Simulation summary

compound; space group; functional; remark; formation enthalpy [eV per atom]
Ag2Ge3HgYb3; Imm2; MS-PBEl; doubtful: it includes the strain energy of another functional's geometry; -0.59